At the PBEsol with a finer k-mesh on r2SCAN+rVV10 geometries level, an orthorhombic (Pca2_1) HfO₂(001) ferroelectric capacitor with W(110) electrodes at zero bias (8 cation planes thick, bcc W strained to fit the film, abrupt single-domain model, polarization counted from cubic fluorite, with 1 O removed for each outermost cation at its top interface, polarized away from the top interface) (remark: the same calculation in HSE06 missed its lab check) shows an n-type Schottky barrier with polarisation pointing away from the interface of 1.47 eV, a Φn (P pointing toward the interface) of 2.07 eV, a hole injection barrier at the electrode from which the polarization points away of 2.95 eV and a Φp (P pointing toward the interface) of 2.35 eV. At the r2SCAN+rVV10//rev-vdW-DF2 level, *HCOOH + *Br → *HCOO + *HBr on W(110) (remark: the same calculation in rev-vdW-DF2 missed its lab check) shows an ETS − EIS, with the reactants adsorbed separately as the initial state of 1.59 eV. At the one-shot HSE06 on r2SCAN+rVV10 orbitals and geometries level, an isolated slab with 6 metal-atom layers built from bulk P21/c Hf₀.₅Zr₀.₅O₂ in the (001) orientation (Hf and Zr planes in alternation, 2×1 cell, bare slab, 1 Be substituted for Hf and 1 O vacancy per 53 Å² cell, dopants in the next-to-surface cation layer of the pre-doping lower-vacuum-level face) (remark: not checked against measurements) shows a doping energy per Be atom, wurtzite BeO source and m-HfO₂ sink of 1.539 eV per Be. At the ωB97X-D3(BJ) level, a ligand-exchange intermediate for In(C₂H₅)₂F(g) + Zn(C₂H₅)₂(g) → In(C₂H₅)₃(g) + Zn(C₂H₅)F(g) (S = 0, new bonds formed and old bonds not yet broken) shows a zinc–fluorine distance for the bond that the reaction forms of 2.01 Å and a Mayer bond index of the Zn-F bond that the reaction creates of 0.41. At the r²SCAN level, an O atom (bonded to 2 Ga and 1 Zn; 3.49 Å from the defect) at an O vacancy holding one H (charge +1; as H on metal; the missing O was bonded to 2 Ga and 1 Zn; nearest metals Ga at 1.8 Å, Zn at 2.0 Å, Ga at 3.1 Å, Ga at 3.5 Å and Zn at 3.6 Å) in a-GaZnO (Ga:Zn = 1:1) (remark: not checked against measurements; a learned potential made the glass; without the cell's charged background, about 0.2 eV higher per unit of positive charge; with the core hole its sign may differ) shows an initial-state contribution to the O 1s binding energy shift from the average over O atoms in the defect-free film of 0.20 eV and an initial-state contribution to the O 1s binding energy shift, referenced to the same atom with no defect present of 0.12 eV. At the rev-vdW-DF2 level, the reaction Pt(CH3)2(cod)* → Pt(CH3)(cod)* + CH3* on Pt(111) (cod: 1,5-cyclooctadiene) (remark: this method missed its lab check; it probably has a faster way to split) shows a reaction barrier measured from the adsorbed reactant of 0.60 eV and a transition-state energy relative to the gas-phase reactant of -1.50 eV. According to PBEsol ΔSCF on r2SCAN+rVV10 geometries, a surface N atom (bonded to 3 Si; 2.0 Å below the adsorbate-free surface's top heavy atom; N-Si 1.75 to 1.77 Å; one of 2 alike) beside intact adsorbed SiMe3(NMe2) on bare β-Si3N4(10-10) (coverage 0.76 per nm²) (remark: its lab check passed, but had no case like this; a bond of the surface opens) has a N 1s binding energy (referenced to the vacuum level of the adsorbate-free surface, calibrated to one measured line) of 403.36 eV and a N 1s BE shift from the substrate signal of -0.30 eV. According to ωB97M-V//r2SCAN+rVV10, the reaction O-H* + AlCl3 → O-AlCl2* + HCl (first ligand exchange) on bixbyite-structure In₂O₃(111) surface hydroxylated with 3.4 bridge-bonded OH per nm² (periodic surface cell, 1.78 nm²) (remark: not checked against measurements) has an adsorption energy before reaction, E(adsorbed) − E(separated) of -3.27 eV, a reaction energy after desorption of the gaseous product, relative to the separated reactants of -1.74 eV, an energy of reaction from isolated reactants to isolated products, at the best site identified of -1.91 eV, an E_rxn with the gaseous product still adsorbed, relative to the separated reactants of -2.09 eV and a ΔE_des of the gaseous product of 0.35 eV.